Computed values

Calculations on Nb2WMoS8 in No. 8 (-1.5% uniaxial deformation along [001]) with PBE+D3(BJ) (remark: doubtful) yield a density of states within about 0.4 eV of the Fermi energy of 0.441 states/eV per atom.
Calculations on ScInGaN3 in P3m1 (+0.75% uniaxial strain along [1-100]) with PBE (remark: doubtful) yield a static relative permittivity of 13.6.
With GFN1-xTB (tight binding), we obtain for an ultrathin sheet of NbSe2 (niobium diselenide) (isotropic in-plane strain of +0.5%) a lowest optical-branch frequency at the BZ center (negative for an imaginary mode) of 110.8 cm^-1.
Experiment gives GeBiSbTe4 (trigonal, R-3m) at ambient pressure a band gap of 0.2 eV. With PW91, we obtain for GeBiSbTe4 in No. 119 (at 0.5 gigapascals) a calculated bandgap of 0.00 eV.
With PBEsol, we obtain for Bi4AsO4I in C2/m (+2.25% uniaxial strain along [100]) a unit cell dimension a of 13.17 Å, a b lattice parameter of 3.882 Å, a c of 8.078 Å, a D_calc of 9.231 g/cm3, a ⟨d_NN⟩ of 2.460 Å and a minimum first-shell coordination distance d_min of O of 2.236 Å.
Calculations on In2Ga5AlN8 in No. 156 (+0.8% biaxial strain parallel to (0001)) with PBE yield a unit cell dimension a of 3.317 Å, a c of 21.50 Å, a D_calc of 5.814 g/cm3, a ⟨d_NN⟩ of 1.980 Å, a minimum first-shell coordination distance d_min of Al of 1.882 Å and a longest Al bond length in the first coordination shell of 1.992 Å.
With SevenNet-0 (machine-learned potential), we obtain for Y2TaNbO8 in No. 3 (+1.5% uniaxial deformation along [010]) a total energy per atom referenced to zero strain of 0.839 meV/atom and a σ_uniaxial (tensile > 0) of 1.372 GPa.
With PBE, we obtain for Ti2CoPtSi2 in No. 11 a calculated bandgap of 0.00 eV.
With SevenNet-0 (machine-learned potential), we obtain for Sn2TiSiO8 in No. 35 a K_0 of 196 GPa.
With PBEsol, we obtain for AuIn3 in No. 123 a density of states within about 0.2 eV of the Fermi energy of 0.418 states/eV per atom and a mean magnitude of the group velocity on the Fermi surface of 9.698 10⁵ m/s.
Calculations on BaCaZr2O6 in Amm2 with SevenNet-l3i5 (machine-learned potential) yield a volume per atom of 15.1 Å3/atom.
With vdW-DF2, we obtain for InAlO3 in No. 8 a formation energy per atom of -2.41 eV/atom.